Computed values

Sr2Ag(AsO4)2 (C2/m, #12), (310) surface plane, top layer 2 O, then O, from the bulk band edges by DFT-HSE06 => ionization energy 7.3 eV
Ba3NF3 (P21/m, #11), (10-1) surface plane, top layer F, then F and Ba by DFT-r2SCAN => outer atoms move out from slab middle (F) -0.26 Å
Au2(Se2O5)(SeO3)2 (C2/c), O vacancy, site 8f at 0.13 0.05 0.75 by DFT-HSE06 (remark: further charges may be stable) => transition level above valence band (+2/+1) 1.26 eV, transition level below conduction band (+2/+1) 1.72 eV, transition level above valence band (+1/0) 1.71 eV, transition level below conduction band (+1/0) 1.27 eV
ordered Mg0.25Cd0.75O (P-43m, #215), N-on-O substitution (NO), at the chemical potential limit most favorable to the defect by r2SCAN with HSE06 band edges => formation energy with Fermi level in mid gap 3.35 eV
Ge3SeS2 (P21/m), V on Ge's site, site 2e at 0.26 0.25 0.49, in the growth that favours it most by r2SCAN+rVV10 with HSE06 band edges (remark: further charges may be stable) => formation energy with Fermi level at valence band top (charge +2) 1.69 eV, formation energy with Fermi level at valence band top (charge +1) 1.40 eV, formation energy with Fermi level at valence band top (charge 0) 1.35 eV, formation energy with Fermi level at valence band top (charge -1) 2.03 eV, formation energy with Fermi level at valence band top (charge -2) 2.60 eV, formation energy with Fermi level at valence band top (charge -3) 3.95 eV
Ba2Cd(BO3)2 (C2/m, #12), (11-2) surface plane, top layer O, then O and Ba by DFT-r2SCAN => surface energy 0.6 J/m²
Cu2ZnSnSeS3 (P1, #1), Al-on-Sn substitution (AlSn), at the chemical potential limit most favorable to the defect by r2SCAN with HSE06 band edges => formation energy with Fermi level at valence band top (charge 0) 0.89 eV, formation energy with Fermi level at valence band top (charge -1) 0.95 eV
Ba2ZnO3 (C2/c, #15), (10-1) surface plane, top layer BaZn, then BaO2 by DFT-r2SCAN => computed gap at face 2.74 eV
Bi2Si3O9 (P63/m), (10-11) surface, ending in SiO over O, from the bulk band edges by DFT-r2SCAN => electron affinity 1.6 eV
Ca6GaN5 (P63/mcm, #193), antisite Ca on the Ga sublattice (CaGa), at the chemical potential limit most favorable to the defect by r2SCAN with HSE06 band edges => formation energy with Fermi level in mid gap 3.31 eV
Al2SiO4F2 (Pnma, #62), (100) surface plane, top layer a half layer of O2F4, then 2 Al, from the bulk band edges by DFT-HSE06 => ionization energy 11.5 eV
Y2VO5 (C2/c, #15), (20-1) surface plane, top layer O, then O by r2SCAN+U => tensile surface stress averaged over directions 0.8 N/m